Calculations on Cs2KRh(CN)6(0 1 0) surface (space group P2_1/c) (top layer N, then CN and C) with r²SCAN yield an E_surf of 0.23 J m-2.